DFT results

crystal, space group, system, theory, remark, top zone-centre optical mode [1/cm]
Sn6O, P-31m, -, GFN1-xTB (tight binding), without LO-TO splitting, 355
Se2 Zr1, P6_3mc, -, r²SCAN+rVV10, without LO-TO splitting, 263
Hg1 Pb1 S2, P-4m2, at a pressure of 1 GPa, HSE06, without LO-TO splitting, 263
Hg1 Ni1 Si2 Y1, I-4m2, -, HISS, without LO-TO splitting, 485
As1 Cs2 F6 Rb1, Fm-3m, +1.6% axial strain in the [110] direction, WC, without LO-TO splitting, 462
MgRhZn, Amm2, +3% biaxial strain in the (100) plane, GGA-PBEsol, without LO-TO splitting, 332
In2Al3P5, I-4m2, -, r²SCAN, without LO-TO splitting, 452
Ba1 Fe1 O3, Pm-3m, (001) in-plane biaxial strain of -1.5%, HSE06, without LO-TO splitting, 470